DFT results

optB88-vdW//rev-vdW-DF2 gives CH<sub>3</sub>CH<sub>2</sub>I(ads) → C<sub>2</sub>H<sub>5</sub>(ads) + I(ads) on Ru(0001) with 1.3 nm⁻² of preadsorbed hexafluoroacetylacetonate (1.59 nm² cell, hfac: hexafluoroacetylacetonate) (remark: the same calculation in rev-vdW-DF2 missed its lab check on clean surfaces' barriers; the clean surface's cell may differ in width; further bonds break past the saddle) a coverage-induced shift of the transition-state energy from its clean-surface value, both relative to the gas phase of -0.26 eV.
r2SCAN+rVV10//rev-vdW-DF2 gives the reaction Rh(C2H4)2(acac)* → Rh(C2H4)(acac)* + C2H4* on Rh(211) precovered with 5.6 CH3 per nm² (1.78 nm² cell, acac: acetylacetonate) (remark: the same calculation in rev-vdW-DF2 missed its lab check on clean surfaces' barriers; DFT didn't follow the whole path; the slab's lower magnetic state isn't used; it binds differently on the clean surface) a coverage-induced shift of the transition-state energy from its clean-surface value, both relative to the gas phase of 1.80 eV.
r2SCAN+rVV10//rev-vdW-DF2 gives the reaction Ir(C2H4)2(Cp)* + O* → Ir(cyclo[CCHCHCHCH])(C2H4)2* + OH* on Ir(111) precovered with 5.0 O per nm² (surface cell area 1.61 nm²) (remark: the same calculation in rev-vdW-DF2 missed its lab check on clean surfaces' barriers; a lower path, on which other bonds change too, may exist; the clean surface was searched harder than the layer; the clean surface's cell may differ in width) a coverage-induced shift of the transition-state energy from its clean-surface value, both relative to the gas phase of 0.25 eV.
r2SCAN+rVV10//rev-vdW-DF2 predicts that CH<sub>3</sub>CH(CH<sub>3</sub>)OH* → CH<sub>3</sub>C(CH<sub>3</sub>)OH* + H* on Mo(110) precovered with 1.7 C<sub>6</sub>H<sub>6</sub>/nm² (surface cell area 1.75 nm²) (remark: the same calculation in rev-vdW-DF2 missed its lab check on clean surfaces' barriers; the clean surface's cell may differ in width) has a coverage-induced shift of the transition-state energy from its clean-surface value, both relative to the gas phase of 0.31 eV.
optB88-vdW//rev-vdW-DF2 predicts that the reaction Ni(CH2CHCH2)(Cp)* → Ni(CH2CHCH2)* + (Cp)* on Ni/Si-terminated NiSi(111) precovered with 3.5 CH3 per nm² (1.16 nm² cell) (remark: the same calculation in rev-vdW-DF2 missed its lab check on clean surfaces' barriers; the barrier may be far too high, as the path may not begin at the reactant's lowest pose; the layer rearranges into a higher form than its reference, and a lower one may exist; the clean surface was searched harder than the layer; the clean surface's value is doubtful; it binds differently on the clean surface) has a coverage-induced shift of the transition-state energy from its clean-surface value, both relative to the gas phase of 1.04 eV.